SnPt6Rh (space group P4/mmm, #123) by r2SCAN → average QTAIM charge of Rh 0.33 e, average QTAIM charge of Pt -0.26 e, average QTAIM charge of Sn 1.24 e
PuMn3Li2S6 (space group C2/m, #12) by r2SCAN → average QTAIM charge of Li 0.90 e, average QTAIM charge of Mn 1.30 e, average QTAIM charge of Pu 1.89 e, average QTAIM charge of S -1.27 e
V2NbTi2B6 (space group Cmmm, #65) by r2SCAN → average QTAIM charge of Ti 1.43 e, average QTAIM charge of Nb 1.46 e, average QTAIM charge of V 0.96 e, average QTAIM charge of B -1.04 e
HfCu2Te2S (space group C2/m, #12) by r2SCAN → average QTAIM charge of Cu 0.27 e, average QTAIM charge of Hf 1.85 e, average QTAIM charge of Te -0.74 e, average QTAIM charge of S -0.91 e
InNiNb (space group I4mm, #107) by r2SCAN → average QTAIM charge of Nb 0.75 e, average QTAIM charge of Ni -0.66 e, average QTAIM charge of In -0.09 e
SnCr4AgSe8 (space group F-43m, #216) by r2SCAN → average QTAIM charge of Ag 0.35 e, average QTAIM charge of Cr 1.26 e, average QTAIM charge of Sn 1.09 e, average QTAIM charge of Se -0.81 e
Al5CuTe8 (space group C2, #5) by r²SCAN+rVV10 → average QTAIM charge of Cu 0.21 e, average QTAIM charge of Al 1.97 e, average QTAIM charge of Te -1.26 e
IrZnIn (space group Pmmm) by r2SCAN → average QTAIM charge of Ir -1.06 e, average QTAIM charge of Zn 0.42 e, average QTAIM charge of In 0.64 e
Ga2Ca2O2Se3 (space group P-3m1, #164) by r²SCAN+rVV10 → average QTAIM charge of Ca 1.54 e, average QTAIM charge of Ga 1.32 e, average QTAIM charge of O -1.38 e, average QTAIM charge of Se -0.99 e
InRhBa (space group C2/m, #12) by r2SCAN → average QTAIM charge of Ba 1.17 e, average QTAIM charge of Rh -0.96 e, average QTAIM charge of In -0.21 e
Pb2PaBr8 (space group C2/m) by r²SCAN+rVV10 → average QTAIM charge of Pb 1.18 e, average QTAIM charge of Pa 2.31 e, average QTAIM charge of Br -0.58 e
AgAlP2O7 (space group P21/c) by r2SCAN → average QTAIM charge of Ag 0.75 e, average QTAIM charge of Al 2.63 e, average QTAIM charge of P 3.90 e, average QTAIM charge of O -1.60 e